Simulation summary

Crystal; Space group; Case; Method; Remark; Result
Ni4PdTi; F-43m; point defect Au_Pd, site fraction 1/4; AM05; -; average DOS within approximately ±0.4 eV of the Fermi level 1.067 states/eV per atom
Zr4NiP; P4/mcc; -; r2SCAN; -; average DOS within approximately ±0.4 eV of the Fermi level 0.849 states/eV per atom
NbTi4Zr2N7; Immm; -; mBEEF; -; average DOS within approximately ±0.4 eV of the Fermi level 0.412 states/eV per atom
ordered Hf1.5Zr0.5CS; P3m1; -; v2-sregTM; -; average DOS within approximately ±0.4 eV of the Fermi level 0.207 states/eV per atom
Ta4WC2N3; P3m1; neutral W vacancy, 40-atom cell; optB86b-vdW; -; average DOS within approximately ±0.4 eV of the Fermi level 0.394 states/eV per atom
TiPdNiGa; F-43m; -; r2SCAN; -; average DOS within approximately ±0.4 eV of the Fermi level 0.710 states/eV per atom
PdBaGe2; R-3m; neutral point defect V_Ge, calculated in a cell of 52 atoms; r2SCAN; -; average DOS within approximately ±0.4 eV of the Fermi level 0.338 states/eV per atom
Nb5GaSb2; C2/c; Si substituting for Ga, 1 in 4; PBEsol; -; average DOS within approximately ±0.4 eV of the Fermi level 0.589 states/eV per atom
ScTiCu4GaAl; P4/mmm; Ni substituting for Cu, 1 in 16; r2SCAN; -; average DOS within approximately ±0.4 eV of the Fermi level 0.318 states/eV per atom
V2Mo2Si7Ge; Cm; -; BEEF-vdW; -; "average DOS within approximately ±0.4 eV of the Fermi level 0.332 states/eV per atom; mixing enthalpy with respect to Cmme VMoGe4 and Cmme VMoSi4 11.98 meV atom⁻¹"
BiSc4AsSe2; P2/m; neutral point defect V_Se (site 2 of 2), calculated in a cell of 32 atoms; PBEsol; -; average DOS within approximately ±0.4 eV of the Fermi level 0.485 states/eV per atom
BiNi2Sc5; I4/mcm; neutral point defect V_Bi, calculated in a cell of 32 atoms; HSE06; -; average DOS within approximately ±0.4 eV of the Fermi level 0.708 states/eV per atom
CdSiAs2; P-4m2; -; HSE06; -; average DOS within approximately ±0.4 eV of the Fermi level 0.050 states/eV per atom
Au2CaSr2; P4/mbm; point defect Cd_Ca, site fraction 1/6; r2SCAN+SOC; -; average DOS within approximately ±0.4 eV of the Fermi level 0.584 states/eV per atom
Al3MnY3Ge2; P-62m; neutral point defect V_Y, calculated in a cell of 27 atoms; SOGGA; not the ground state; "average DOS within approximately ±0.4 eV of the Fermi level 0.514 states/eV per atom; spin polarisation near the Fermi level -43.41 %; maximum atom-resolved spin moment 2.866 μ_B"
Ni5HfSc4; P4/mmm; -; N12; -; average DOS within approximately ±0.4 eV of the Fermi level 0.773 states/eV per atom
Al5Ir6Zr; Cmmm; -; PBEsol; -; average DOS within approximately ±0.4 eV of the Fermi level 0.270 states/eV per atom
ordered Mg0.8Zn0.2In; P-1; neutral point defect Mg_i, calculated in a cell of 30 atoms; r2SCAN+SOC; doubtful: a label or description may not fit the structure that was computed; average DOS within approximately ±0.4 eV of the Fermi level 0.353 states/eV per atom
InCo2Y; Pmma; point defect Cd_In, site fraction 1/8; r2SCAN; -; "average DOS within approximately ±0.4 eV of the Fermi level 0.671 states/eV per atom; spin polarisation near the Fermi level -32.25 %; net spin magnetic moment per cell 26.22 μ_B; maximum atom-resolved spin moment 1.905 μ_B"
Ir4VLa2Si3; P-4m2; -; vdW-DF2; -; "average DOS within approximately ±0.4 eV of the Fermi level 0.676 states/eV per atom; spin polarisation near the Fermi level -3.49 %; maximum atom-resolved spin moment 0.504 μ_B"
FeTaTi2; P4/mmm; neutral point defect Ti_Ta, calculated in a cell of 32 atoms; r2SCAN+rVV10; -; average DOS within approximately ±0.4 eV of the Fermi level 0.791 states/eV per atom
NiAgCu2; P4/mmm; -; PBEsol; -; average DOS within approximately ±0.4 eV of the Fermi level 0.722 states/eV per atom
Zn2Ru2YC; P4/mmm; point defect N_C, site fraction 1/4; HISS; -; average DOS within approximately ±0.4 eV of the Fermi level 0.277 states/eV per atom
ordered Ba0.75Sr0.25; Cmcm; neutral point defect V_Ba (next to 4 Ba and 4 Sr), calculated in a cell of 32 atoms; PBEsol; -; average DOS within approximately ±0.4 eV of the Fermi level 1.494 states/eV per atom
NbHf5TiC7; Cm; point defect N_C (site 2 of 7), site fraction 1/21; OFR2; -; average DOS within approximately ±0.4 eV of the Fermi level 0.201 states/eV per atom
Ba2Pd3Ga4Sn; C222; La substituting for Ba, 1 in 6; AM05; -; average DOS within approximately ±0.4 eV of the Fermi level 0.532 states/eV per atom
CaMo2O4; Cmcm; neutral Ca vacancy, 42-atom cell; OFR2; -; average DOS within approximately ±0.4 eV of the Fermi level 0.291 states/eV per atom
Sn2Pd3Ag3; Pmm2; -; r2SCAN+rVV10; -; average DOS within approximately ±0.4 eV of the Fermi level 0.379 states/eV per atom
ZnCa3O; R-3m; point defect Cl_O, site fraction 1/7; r2SCAN; -; average DOS within approximately ±0.4 eV of the Fermi level 0.558 states/eV per atom
Heusler Co2MnSi; -; point defect Na_Si, site fraction 1/8; r2SCAN; -; "average DOS within approximately ±0.4 eV of the Fermi level 0.369 states/eV per atom; spin polarisation near the Fermi level 68.74 %; net spin magnetic moment per cell 37.01 μ_B; maximum atom-resolved spin moment 3.164 μ_B"
Pt3CoSc2Si4; P-4m2; point defect As_Si (site 3 of 3), site fraction 1/16; HISS; -; average DOS within approximately ±0.4 eV of the Fermi level 0.294 states/eV per atom
CuPS; Pnma; neutral point defect S_i, calculated in a cell of 24 atoms; HSE06; -; average DOS within approximately ±0.4 eV of the Fermi level 0.010 states/eV per atom